An In atom (bonded to 5 O; 3.34 Å from the defect) at an O vacancy holding two H (charge +2; as one H on metal and a hydroxyl; the missing O was bonded to 3 In; nearest metals In at 2.0 Å, In at 2.3 Å, In at 2.7 Å, Zn at 2.8 Å and In at 3.5 Å) in non-crystalline In-Zn oxide of metal composition In:Zn = 5:1 was studied in r²SCAN (remark: not checked against measurements; a learned potential made the glass; without the cell's charged background, about 0.2 eV higher per unit of positive charge; with the core hole its sign may differ), where its initial-state contribution to the In 1s binding energy shift from the average over In atoms in the defect-free film equals -0.07 eV and its initial-state ΔBE(In 1s) vs. the same atom without the defect equals 0.15 eV.
Within PBE0-D3(BJ)/SMD//B3LYP-D4, aqueous Ge–N bond cleavage by H2O in GeF3-NHGe(OH)3 (oxidized Ge nitride surface cluster) (associative reaction in pure water with 3 more waters included explicitly) (remark: this method missed its lab check; the change with temperature is unreliable) is found to have a decadic logarithm of the Eyring–Polanyi rate per bond in s⁻¹ at 80 °C in neat water of 6.9 and a decadic logarithm of the Eyring–Polanyi rate per bond in s⁻¹ at 160 °C in neat water of 8.1.
polar orthorhombic ZrO2 (space group 29) with cation-site In at 6.25% and compensating O vacancies on 1.56% of the O sublattice (polar-phase (111) in-plane lattice, ε∥ = +2%, this phase in its lowest-energy epitaxial orientation, single quasirandom Zr30In2O63 supercell) was studied in LDA (remark: not checked against measurements), where its shortest pseudocubic lattice parameter equals 5.064 Å, its intermediate pseudocubic lattice parameter equals 5.072 Å and its largest of the three pseudocubic cell lengths equals 5.261 Å.
interstitial hydrogen near the interfaces of a ZrO2/SiO2 bilayer dielectric on Si(001) (2.4 Å into the amorphous ZrO2 from interface 2, the first interface of SiO2 with ZrO2, bonded to 1 O at charge +1, bonded to 2 Zr at charge -1, Fermi level at the VBM of Si, against H2 molecules) was studied in r²SCAN (remark: one site in one model; the H stays a proton, with its electrons on the stack's own atoms; not checked against measurements), where its formation energy of the defect with charge q = 0 equals 0.67 eV.
O interstitial defect in the vicinity of the orthorhombic Hf0.5Zr0.5O2(100)/a-SiO2 interface (5.6 Å into the orthorhombic Hf0.5Zr0.5O2 from interface 2, bonded to 2 Hf + 1 O at charge 0, bonded to 2 Hf + 1 Zr at charge -2) was studied in TASK (remark: one site in one model; shallow levels aren't counted), where its most stable charge state for EF at the valence band maximum of orthorhombic Hf0.5Zr0.5O2 equals 0.00 e and its lowest-energy charge state with the Fermi level at the conduction-band minimum of orthorhombic Hf0.5Zr0.5O2 equals -2 e.
Within HSE06, Hf on Al's site next to a vacancy of O in α-Al2O3 (R-3c) (charge 0, spin 1/2, about C1 symmetry, nucleus: O with 3 Al at 1.83 to 1.96 Å and 1 Hf at 2.14 Å, 2.14 Å from the atom with the most spin) is found to have a ¹⁷O principal hyperfine coupling constant (smallest in magnitude) of -4.36 MHz, a ¹⁷O HFC principal value Aii (second largest in magnitude) of -5.42 MHz, a ¹⁷O A-tensor eigenvalue of largest magnitude of -24.0 MHz and a core-polarization contribution to the ¹⁷O isotropic hyperfine coupling constant of 3.53 MHz.
Within r2SCAN molecular dynamics, one impact of a neutral 5 eV Cl atom on adsorbate-free W(110) (incidence: normal, impact parameters: 0.87 Å (first-layer W) and 0.84 Å (W, 2.1 Å deep), slab temperature: 0 K, depth origin: topmost host atom, positive downward) (remark: one trajectory, not a mean) is found to have a depth of the projectile at t = 1.3 fs of -3.47 Å, a depth of the projectile at t = 11.4 fs of -2.84 Å, a depth of the projectile at t = 20.9 fs of -2.21 Å, a depth of the projectile at t = 32.9 fs of -1.51 Å, a depth of the projectile at t = 34.9 fs of -1.46 Å and a depth of the projectile at t = 46.4 fs of -1.52 Å.
an antipolar o-Hf0.5Zr0.5O2 (001) film (Pbca, freestanding, 6 cation layers thick) ((hkl) in the 10.0 × 5.2 × 5.1 Å cell setting, Hf/Zr ordered in alternate planes, in-plane εxx = εyy = -1.5%, no adsorbates) was studied in LDA on r2SCAN+rVV10 geometries (remark: not checked against measurements; it may have no barrier to the lower form; only metastable), where its surface energy γ (mean of both faces, relative to the equally strained crystal) equals 2.0 J/m², its energy difference ΔE relative to the undeformed monoclinic (P21/c) bulk crystal equals 546.6 meV per cation and its unsigned vacuum potential jump ΔV_vac between opposite faces equals 0.00 eV.
Within transition-state theory on PBEsol with r2SCAN+rVV10's prefactor, a single iron adatom at a close-packed step of Mo(110) (remark: the same calculation in r2SCAN+rVV10 missed its lab check on barriers) is found to have a hopping rate per path along the step edge, at its foot, at 25 °C of 8900 s⁻¹, a hopping rate per path along the step edge, at its foot, at 100 °C of 460000 s⁻¹, a hopping rate per path along the step edge, at its foot, at 250 °C of 4.1e+07 s⁻¹ and a hopping rate per path along the step edge, at its foot, at 400 °C of 4.9e+08 s⁻¹.
Within PW6B95-D3(BJ)//ωB97X-D3(BJ), the gas-phase silylation W((CH3)3CN)2(N(CH3)2)2 + Si2H6 → W((CH3)3CN)2(N(CH3)2)(SiH3) + SiH3N(CH3)2 (remark: not checked against measurements) is found to have a ΔH_rxn at 298 K of -5.3 kJ/mol.
Within HSE06, O_i near a-Al2O3 on β-Ga2O3(-201) (0.7 Å into the β-Ga2O3 from interface 1, bonded to 3 Ga at charge +1, bonded to 3 Ga at charge -2, Fermi level at the VBM of β-Ga2O3, against O2 molecules) (remark: one site in one model; not converged with the cell's size; its depth differs with its charge; not checked against measurements) is found to have a formation energy of the defect with charge q = -2 of 8.54 eV.
The band of the bend of OH bonded to Ga (one mode per cell) at the reacting site after the step Ga-O-H* + HfCl4 → Ga-O-HfCl3* + HCl (earlier: GaMe3 binds at O-H and loses Me as CH4, then H2O replaces the grafted group's Me with OH, releasing CH4 (twice)) on α-cristobalite SiO2(101) surface with 4.9 single silanol groups per nm² (1.6 nm² supercell) was studied in rev-vdW-DF2 (remark: such values missed their lab check in r2SCAN+rVV10; the product may have lower forms), where its harmonic vibrational wavenumber ν̃ equals 875 cm-1.
Os on Hf's site in monoclinic HfO2 (P21/c) (charge +2, spin 1, about C1 symmetry, nucleus: Hf with 7 O at 2.02 to 2.23 Å, 3.44 Å from the atom with the most spin) was studied in PBEsol on HSE06 geometries (remark: hardly checked against measurements for such a metal; the isotropic part lacks core polarization), where its isotropic hyperfine coupling constant of ¹⁷⁷Hf equals 9.02 MHz and its ¹⁷⁷Hf dipolar HFC A_dip (A∥ = A_iso + 2A_dip) equals 1.03 MHz.
Within transition-state theory on RPBE with r2SCAN+rVV10's prefactor, an isolated Al adatom at an In-alloyed A-type step edge on Al(111) (In in alternate edge sites) (remark: the same calculation in r2SCAN+rVV10 missed its lab check on barriers; the adatom is metastable, as it's lower once it enters or rearranges the surface; the added element's arrangement is assumed; only a scale, as the barrier is under 3 kT) is found to have an intralayer hop rate per path on the terrace, 25 °C of 3.5e+11 s⁻¹, an intralayer hop rate per path on the terrace, 100 °C of 5.5e+11 s⁻¹, an intralayer hop rate per path on the terrace, 250 °C of 9.3e+11 s⁻¹ and an intralayer hop rate per path on the terrace, 400 °C of 1.3e+12 s⁻¹.
gaseous MgI2 (name: magnesium diiodide) was studied in binary-encounter-Bethe (BEB) theory on Hartree-Fock orbitals with an ωB97M-V threshold (remark: this method missed its lab check), where its peak value of the total electron ionisation cross-section Q_ion equals 13.7 Å².
An O atom (bonded to 2 In and 1 Ga; 2.54 Å from the defect) at interstitial H (charge -1; as H on metal; nearest metals In at 1.8 Å, In at 2.1 Å, Ga at 2.7 Å, In at 3.2 Å and Ga at 3.4 Å) in non-crystalline In-Ga oxide of metal composition In:Ga = 1:1 was studied in HSE06 on r2SCAN geometries (remark: such values missed their lab check; a learned potential made the glass; usually not the lowest form at this charge; includes a lasting rearrangement of the glass), where its NQCC C_Q for ¹⁷O equals 4.98 MHz.
the transition state of the gas-phase protolysis MoOClI3 + HI → MoOI4 + HCl (singlet path) was studied in ωB97X-D3(BJ), where its length of the breaking Mo–Cl bond equals 2.55 Å, its MBO of the breaking Mo–Cl bond equals 0.73, its length of the breaking H–I bond equals 1.70 Å, its MBO of the breaking H–I bond equals 0.73, its Mo···I separation in the nascent bond equals 2.99 Å and its Mayer bond order (MBO) of the Mo–I bond being formed equals 0.58.
Within ωB97M-V//r2SCAN+rVV10, the reaction Br* + H* → HBr(g) (recombinative desorption) at two bonded surface atoms (C-Br and C-H) on otherwise H-covered diamond(110) (1.07 nm² cell) (remark: not checked against measurements; the surface rearranged as it relaxed) is found to have a net reaction energy to the desorbed, separated products of 2.71 eV.
Within HSE06, Cu on B's site in cubic BAs (F-43m) (net spin 1 μB at charge -1 and 0 μB at charge -2) (remark: such barriers missed their lab check, and real ones can be far lower) is found to have an electron capture barrier Eb (classical, CCD, initial charge state q = -1) of 1.70 eV, a Marcus barrier for electron capture in charge state -1 of 1.18 eV and an activation barrier for capture of a hole at charge -2, Marcus model of 1.77 eV.
Within r²SCAN, an O vacancy in amorphous In-Sc oxide (In:Sc = 5:1) (mean over sites, Fermi level at the conduction band minimum, against ½O2) (remark: a learned potential made the glass; not checked against measurements) is found to have a formation energy at charge +2 of 2.67 eV.
Within rev-vdW-DF2, Ru(CH2CHCHCH2) on O/Ru(10-15) at an O precoverage of 8.9 atoms/nm² (1.35 nm² surface supercell) (remark: this method missed its lab check on clean surfaces; the layer rearranges into a higher form than its reference, and a lower one may exist; the search may have missed a lower arrangement of the layer; it binds differently on the clean surface) is found to have a ΔE_ads relative to the clean surface (positive = weaker adsorption) of 1.40 eV.
Within r2SCAN on HSE06 geometries, Os on Ga's site in zinc-blende GaP (F-43m) (charge 0, spin 1/2, about C3v symmetry, nucleus: Os with 4 P at 2.27 to 2.30 Å, part of the defect and with the most spin) is found to have a spin-up minus spin-down electron count in the atom's Voronoi cell of 0.437 electrons.
A Ga atom (with a share of the trapped electrons; neighbours O at 1.87, 1.89 and 1.94 Å; nearest metal Ga at 2.40 Å; 1.61 Å from the defect) at an O vacancy (charge 0; the missing O was bonded to 2 Ga and 1 Zn; nearest metals Ga at 1.6 Å, Ga at 1.7 Å, Zn at 2.6 Å, Ga at 3.0 Å and Ga at 3.3 Å) in non-crystalline Ga-Zn oxide of metal composition Ga:Zn = 5:1 was studied in LAK on r2SCAN geometries (remark: such values missed their lab check; a learned potential made the glass), where its quadrupole interaction constant C_Q of the ⁷¹Ga nucleus equals -20.7 MHz and its electric field gradient asymmetry parameter equals 0.70.
Within r²SCAN, a-SiO2 of ordinary density, built by bond switching, containing one interstitial Co atom (in charge state 0, mean value across supercells) (remark: the glass is a bond-switching model) is found to have a Bader charge of Co in the initial state of the migration of 0.43 e, a net spin moment at the initial site of the migration path of 1 μ_B, a dNN(Co) in the initial state of migration of 1.75 Å and a distortion energy of the amorphous matrix in the initial state of migration of 4.97 eV.
Within r²SCAN, an O atom (bonded to 1 In and 3 Ga; 2.49 Å from the defect) at an O vacancy holding two H (charge 0; as two H on metals; the missing O was bonded to 1 In and 2 Ga; nearest metals Ga at 2.0 Å, Ga at 2.2 Å, In at 2.3 Å, Ga at 2.8 Å and Ga at 3.5 Å) in non-crystalline In-Ga oxide of metal composition In:Ga = 1:2 (remark: not checked against measurements; a learned potential made the glass; with the core hole its sign may differ) is found to have an initial-state contribution to the O 1s binding energy shift from the average over O atoms in the defect-free film of 0.44 eV and an initial-state ΔBE(O 1s) vs. the same atom without the defect of -0.14 eV.
A Zn atom (neighbours O at 1.99, 2.00 and 2.02 Å; H at 1.55 Å; nearest metal Zn at 2.93 Å; 1.55 Å from the defect) at interstitial H (charge -1; as H on metal; nearest metals Zn at 1.5 Å, Zn at 1.8 Å, Zn at 2.1 Å, Zn at 2.7 Å and Zn at 3.1 Å) in non-crystalline In-Zn oxide of metal composition In:Zn = 1:3 was studied in LAK ΔSCF on r2SCAN geometries (remark: not checked against measurements; a learned potential made the glass; usually not the lowest form at this charge; without the cell's charged background, about 0.2 eV higher per unit of positive charge), where its Zn 2p XPS binding energy shift vs. the mean over Zn atoms in the defect-free film equals -0.13 eV.
The band of the O-H stretch of weakly hydrogen-bonded OH bonded to two La (one mode per cell) at the reacting site before the step O-H* + HfCl4 → O-HfCl3* + HCl on hydroxyl-covered (0001) facet of hexagonal-phase La2O3 (10.0 OH/nm²) (1.2 nm² supercell) was studied in PBEsol (remark: such values missed their lab check in r2SCAN+rVV10; one of several forms of this termination), where its harmonic vibrational wavenumber ν̃ equals 3680 cm-1.
The reaction CH3(g) + H* → CH4(g) (abstraction by a radical) at a surface N atom on H-covered AlN(000-1) (H on three top atoms in four, 1.00 nm² cell) was studied in r2SCAN+rVV10 (remark: its k-points omit Γ, so the gap may be too wide), where its slab LUMO energy relative to vacuum after the reaction step (any gaseous product removed) equals -3.88 eV.
Within r2SCAN-D4//ωB97X-D3(BJ), the vapor-phase ligand metathesis of ReF6 with Al(CH3)2Cl giving ReClF5 and Al(CH3)2F (remark: not checked against measurements; strong spin-orbit coupling is left out) is found to have a ΔH_rxn at 298 K of -15.4 kJ/mol.
Within r²SCAN, cleavage fracture on (111) planes in MgAl2O4 (Fd-3m) (spinel-type, cut at an interplanar gap of 0.58 Å giving Mg and Al terminations on the two faces) (remark: not checked against measurements) is found to have an ideal cleavage strength (rigid separation) of 49.3 GPa and a crack opening at the maximum of the traction–separation curve of 0.6 Å.
Within r²SCAN, Al0.75Sc0.25N (wurtzite), Zn content 4.17% and Hf content 4.17% of cation sites (stress-free, single Al32Sc12Hf2Zn2N48 special quasirandom structure, lowest-barrier path found without constraints for polarization reversal in 48 formula units) (remark: not checked against measurements) is found to have a polarization reversal barrier of 66.4 meV per formula unit.
Within r2SCAN+rVV10//rev-vdW-DF2, the reaction RuCl4* + AlCl2* → AlCl3* + RuCl3* on the Al/Ru-terminated RuAl(110) surface (remark: this method puts whole depositions too far uphill; the slab's lower magnetic state isn't used) is found to have a surface reaction energy ΔE, each adsorbate in its own cell of 0.26 eV.